neutral loss of CO on electron ionization of gaseous Fe(CO)₃(N₂) (products: Fe(CO)₂(N₂)⁺ + CO + 2 e⁻) / PBE0-D3(BJ)//ωB97X-D3(BJ) (remark: not checked against measurements) / thermochemical threshold energy at 0 K 8.12 eV
a-InGaZnO (In:Ga:Zn = 2:1:1), O atom (bonded to 3 In; 2.76 Å from the defect) at interstitial H (charge -1; as a hydroxyl; nearest metals In at 2.6 Å, Zn at 2.6 Å, In at 2.6 Å, In at 2.6 Å and Zn at 2.7 Å) / HSE06 on r2SCAN geometries (remark: such values missed their lab check; a learned potential made the glass; it may ionize in a larger cell; metals trap two of the electrons, and in HSE06 such forms are almost never as stable as charge +1) / quadrupole coupling C_Q of ¹⁷O 6.36 MHz
elementary step SiCH₃(ads) + H(ads) → CH₄(ads) + Si(ads) on Co(0001) / RPBE//rev-vdW-DF2 / activation barrier from the separately adsorbed reactants 2.21 eV
a-SiO₂ slab with 4.1 surface OH per nm², MoF6 adsorbed on a full inhibitor layer of trimethoxy(propyl)silane (bound by Si(nPr)(OMe)3 + H* → SiC5H13O2* + CH4O; 2.8 per nm²), less one molecule per cell,, 1.45 nm² supercell / HSE06-D3(BJ)//r2SCAN+rVV10 (remark: not checked against measurements; one patch of a glass that a learned potential made; the slab has a lower form) / molecular adsorption energy (negative if bound) -0.53 eV
an isolated pair of neutral Ar and Rh atoms, lowest electronic state found, relative to the separate atoms / scalar-relativistic LDA (remark: not checked against measurements) / interaction energy (0.25 Å apart) 8583.4 eV / interaction energy (0.3 Å apart) 5701.8 eV / interaction energy (0.35 Å apart) 3935.9 eV / interaction energy (0.4 Å apart) 2733.2 eV / interaction energy (0.45 Å apart) 1959.4 eV / interaction energy (0.5 Å apart) 1443.7 eV
SiH3(NEt2) adsorbed on hydroxylated α-Al2O3(0001), with 15.3 bridging OH per nm², not dissociated, surface concentration 0.73E14 cm-2 / RPBE-D3//r2SCAN+rVV10 (remark: not checked against measurements) / adsorption energy (negative if bound) -0.75 eV
gas-phase ion-pair formation e⁻ + InMe(iBu) → InMe⁻ + iBu⁺ (rearranged) + e⁻ / PBE0-D3(BJ)//ωB97X-D3(BJ) (remark: not checked against measurements) / thermochemical threshold energy at 0 K 7.18 eV
the gas-phase dissociative ionization e⁻ + GeF3 → GeF2 + F⁺ + 2 e⁻ / CCSD(T)//ωB97X-D3(BJ) (remark: not checked against measurements) / thermochemical threshold energy at 0 K 20.19 eV
B-Ta₂O₅, arsenic interstitial (Asᵢ) / hybrid DFT (HSE06) (remark: a lower state may be missing; a charge may not be stable; a further charge may be stable; this method missed its lab check) / lowest stable charge -1 e
Ge on Se's site in free-standing monolayer InSe / hybrid DFT (HSE06) / most stable charge with Fermi level in mid gap 0.00 e / highest stable charge 1 e / lowest stable charge -1 e
HfZrO₄ in No. 7, iron dopant on a hafnium site (Fe_Hf), polar orthorhombic phase, Hf and Zr in alternate (001) planes, charge -1, spin 5/2, about C1 symmetry, nucleus: Fe with 6 O at 1.97 to 2.23 Å, part of the defect and with the most spin / PBEsol on HSE06 geometries (remark: transition-metal guests' couplings missed their lab check; the orbital term is left out, and may be large) / isotropic ⁵⁷Fe hyperfine coupling a -16.1 MHz / axial ⁵⁷Fe hyperfine coupling b (A∥ = a + 2b) -0.11 MHz
aqueous conversion of [Fe(C2H5O7P2)(OH)(H2O)3]⁻ (octahedral, sextet, ligand bound by 2 phosphoryl O, protonated at alcohol O and phosphoryl O) to [Fe(C2H5O7P2)(OH)(H2O)2]⁻ (trigonal bipyramidal, sextet, ligand bound by 2 phosphoryl O, protonated at alcohol O and phosphoryl O), balanced by liquid water; ligand, in any protonation state: 1-hydroxyethane-1,1-diphosphonate / LC-ωPBE-D3(BJ)/SMD//B3LYP-D4 with no outer waters (remark: not checked against measurements) / standard Gibbs energy change at 25 °C 2.6 kJ/mol
wurtzite-structure (B4) CoO(0001) with 5.7 bridging OH per nm², standing in for the native oxide of cobalt, MoCl5 adsorbed on a full inhibitor layer of acetic acid (bound by AcOH + OH* → C2H3O2* + H2O; 5.7 per nm²), 1.40 nm² supercell / r2SCAN+rVV10 (remark: its electronic state is in doubt; the adsorbed precursor is ionized, so this holds only at about one per cell) / shortest distance from the molecule's Cl to an inhibitor's H 2.75 Å / height of the precursor's Mo above the undisturbed layer's top heavy atom 2.6 Å / net Bader charge of the adsorbed molecule -0.48 e
a-InGaZnO₄ obtained at a quenching rate of 270 K ps⁻¹, Zn atom (bonded to 4 O; to 5 O without the defect; 3.40 Å from the defect) at an O vacancy (charge +2; the missing O was bonded to 1 In, 1 Ga and 2 Zn; nearest metals Zn at 1.6 Å, In at 2.3 Å, Zn at 2.3 Å, Ga at 2.7 Å and In at 3.4 Å) / LAK on r2SCAN geometries (remark: such values missed their lab check; a learned potential made the glass) / quadrupole coupling C_Q of ⁶⁷Zn 19.7 MHz
diamond cubic Si in Fd-3m, Au on Si's site next to interstitial H, charge -1, spin 1/2, about C1 symmetry, nucleus: Si with 3 Si at 2.31 to 2.36 Å, 1 Au at 2.43 Å and 1 H at 2.55 Å, 3.91 Å from the atom with the most spin / PBEsol on HSE06 geometries (remark: the isotropic part lacks core polarization) / isotropic ²⁹Si hyperfine coupling a -50.6 MHz / axial ²⁹Si hyperfine coupling b (A∥ = a + 2b) -15.5 MHz
4H-SiC in No. 186, nitrogen–nitrogen complex (Nᵢ–Nᵢ), 4H polytype, charge -1, spin 1/2, about C1 symmetry, nucleus: Si with 4 C at 1.90 to 1.99 Å and 1 N at 1.97 Å, 1.97 Å from the atom with the most spin / hybrid DFT (HSE06) (remark: this charge is never the stable one) / net spin on the atom (in its Voronoi cell) 0.010 electrons / net s spin on the atom (in its PAW sphere) -0.002 electrons / net d spin on the atom (in its PAW sphere) 0.010 electrons
the reaction CH3N* → CH2N* + H* on Al/Ni-terminated NiAl(110) / rev-vdW-DF2 (remark: not checked against measurements) / reaction energy (each species adsorbed separately) 0.36 eV
clean NiSi(010) surface (indexed in Pnma with b as the shortest axis), C atom (bonded to H, 2 C and Ni; one of 8 alike) of intact adsorbed NiCp2, surface coverage 0.89 nm⁻² / r2SCAN on r2SCAN+rVV10 geometries (remark: the thin slab distorts; the surface is metastable, as it has a lower form; partly dissociated, with a bond stretched by over 18%; the hole is probably overscreened in this small cell; a charge-transfer final state, so the main line may lie higher) / Bader charge of C (with the core hole, counting its charge) -1.25 e / adsorbate's gain of Bader electrons with the core hole (which overstates the charge transfer) 0.60
Si(110) with a nitrided SiO₂ layer, Si dangling bond (backed by three Si, a centre of the Pb family) near the interface, 0.8 angstroms inside the silicon from interface 1 / HISS (remark: one site in one model; the same calculation in HSE06 failed its lab check) / transition level above valence band of Si (+1/0) 0.18 eV / transition level above valence band of Si (0/-1) 1.31 eV
monoclinic HfO₂ in No. 14, oxygen–hydrogen complex (Oᵢ–Hᵢ), ground-state configuration in each charge state / DFT (r2SCAN) (remark: not checked against measurements) / lowest principal value of the elastic dipole (positive if it expands the crystal) (charge -1, Fermi level at the valence band top) 3.8 eV / middle principal value of the elastic dipole (positive if it expands the crystal) (charge -1, Fermi level at the valence band top) 6.5 eV / highest principal value of the elastic dipole (positive if it expands the crystal) (charge -1, Fermi level at the valence band top) 11.3 eV
In₂O₃ in the amorphous state, O atom (bonded to 3 In at 2.12 to 2.15 Å), pristine structure from quench run 2 / HSE06 on r2SCAN geometries (remark: such values missed their lab check; a learned potential made the glass) / quadrupole coupling C_Q of ¹⁷O 4.94 MHz
gaseous SnH(NMe2)⁻, doublet, anion of: (dimethylamido)hydridotin / ωB97X-D3(BJ) / Hirshfeld charge on the Sn atom -0.35 e / Hirshfeld charge on the lone H on the central Sn -0.19 e / Hirshfeld charge on the dimethylamido ligand -0.47 e / Hirshfeld spin population on the Sn atom 0.86 / Hirshfeld spin population on the lone H on the central Sn 0.02 / Hirshfeld spin population on the dimethylamido ligand 0.12
single Rh adatom at an Sb-substituted A-type step of Rh(111), with every second edge atom replaced by Sb / transition-state theory on PBEsol (remark: the same calculation in r2SCAN+rVV10 missed its lab check on barriers; the adatom is metastable, as it's lower once it enters or rearranges the surface; the added element's arrangement is assumed) / rate per path of hopping on the terrace (25 °C) 6.3e+09 s⁻¹ / rate per path of hopping on the terrace (100 °C) 2e+10 s⁻¹ / rate per path of hopping on the terrace (250 °C) 7.2e+10 s⁻¹
dissociation of adsorbed CNC(CH₃)NC into adsorbed CNC(CH₂)NC and H on the Co/Si-terminated CoSi(100) surface / harmonic transition-state theory on r2SCAN+rVV10//rev-vdW-DF2 (remark: the same calculation in rev-vdW-DF2 missed its lab check on barriers; the slab's lower magnetic state isn't used) / log10 of the forward rate constant in s⁻¹ (200 °C) 2.3 / log10 of the forward rate constant in s⁻¹ (300 °C) 4.0 / log10 of the forward rate constant in s⁻¹ (400 °C) 5.2 / log10 of the backward rate constant in s⁻¹ (300 °C, per site at unit coverages) 5.8
rutile TiO2 with 2 Al for Ti and 1 O vacancy in 12 formula units, one quasi-random cell, stress-free / r2SCAN+rVV10 (remark: not checked against measurements) / energy relative to 0.833 rutile TiO2 + 0.083 corundum Al2O3 163.7 meV per formula unit
4-atom cobalt nucleus on the surface of monolayer MoSe₂, energetically preferred flat adsorption geometry / r2SCAN+rVV10 / shortest Co-Co distance within the cluster 2.26 Å / shortest distance to a surface Se atom 2.31 Å / net Bader charge on the cluster 0.64 e / net Hirshfeld spin moment on the cluster 8.1 μB / adhesion energy against the free cluster frozen in this shape (positive if bound) 2.69 eV
dissociative electron attachment to gas-phase CF₂ICF₂I yielding I⁻ and CF₂ICF₂, parent molecule: tetrafluoro-1,2-diiodoethane / B2GP-PLYP-D3(BJ)//ωB97X-D3(BJ) (remark: not checked against measurements) / thermochemical threshold energy at 0 K -0.82 eV
monoclinic ZrO2 in P21/c, Ga on Zr's site, charge -1, no free-carrier scattering, 1e20 defects/cm³ / PBEsol (partly with r2SCAN force constants) + T-matrix and Boltzmann transport (remark: the same calculation in r2SCAN missed its lab check on dopants that give free carriers; the host's anharmonic force constants fit less well than usual) / mean phonon-defect scattering rate from the mass change alone (1.5 THz) 0.029 ns⁻¹ / mean phonon-defect scattering rate from the mass change alone (2 THz) 0.095 ns⁻¹ / mean phonon-defect scattering rate from the mass change alone (3 THz) 0.68 ns⁻¹ / mean phonon-defect scattering rate from the mass change alone (4 THz) 2.3 ns⁻¹ / mean phonon-defect scattering rate from the mass change alone (6 THz) 7.2 ns⁻¹ / mean phonon-defect scattering rate from the mass change alone (8 THz) 8.4 ns⁻¹
gas-phase dissociation GaCl(NEtMe) → GaCl + NEtMe / B2GP-PLYP-D3(BJ)//ωB97X-D3(BJ) (remark: not checked against measurements) / bond dissociation energy at 0 K 0.91 eV
Sn substituting for Si at the Σ11 (113)[1-10] symmetric tilt grain boundary in fluorite CoSi2, 1.07 solute atoms per nm² / RPBE (remark: not checked against measurements) / segregation energy from the same sort of site in bulk CoSi2 (negative if bound) (most stable site) -0.86 eV
ferroelectric Pca2_1 Hf₀.₅Zr₀.₅O₂(001) film sandwiched between W(110) electrodes under short-circuit conditions, 8 cation planes thick, ordered alloy, bcc W strained to fit the film, abrupt single-domain model, polarization counted from cubic fluorite, with Ti in place of all the outermost cations at its top interface, polarized away from the top interface / TASK on r2SCAN+rVV10 geometries (remark: not checked against measurements) / shift of the top interface's electron barrier from the stoichiometric interface's 0.22 eV
beta-Si₃N₄ in No. 176, bismuth dopant on a silicon site (Bi_Si), charge -1, atom: N with 2 Si at 1.62 Å, 1.8 Å from the defect / DFT (r2SCAN) / Bader charge of N (ground state) -2.20 e / change in the Bader charge of N (from the perfect crystal) 0.11 e